Calculated properties

We ran DFT-r2SCAN on H_i-V_Ge in diamond-cubic germanium (No. 227) (expt. lattice, Q = -1) (remark: such values missed their lab check; the ground state's spin is unsure; one k-point can split like atoms by about 0.3 eV) and found that its Ge 2p core-electron binding energy shift ΔCEBE referenced to defect-free bulk (initial-state model, mean of 2 atoms at a distance of 3.9 Å from the defect centre) is -0.39 eV, its Ge 2p core-electron binding energy shift ΔCEBE referenced to defect-free bulk (initial-state model, mean of 2 atoms at a distance of 4.0 Å from the defect centre) is -0.30 eV, its initial-state ΔBE(Ge 2p) vs. defect-free crystal (single atom at r = 4.3 Å from defect center) is -0.48 eV, its initial-state ΔBE(Ge 2p) vs. defect-free crystal (single atom at r = 4.4 Å from defect center) is -0.31 eV and its initial-state ΔBE(Ge 2p) vs. defect-free crystal (single atom at r = 5.3 Å from defect center) is -0.31 eV.